Calculated properties

wurtzite AlSb [P6₃mc, hexagonal] by MS2 (remark: doubtful) → effective mass of electrons 0.30 m_e [experiment: AlSb (zincblende, F-43m): electron mass = 0.39 m_e (X minimum)]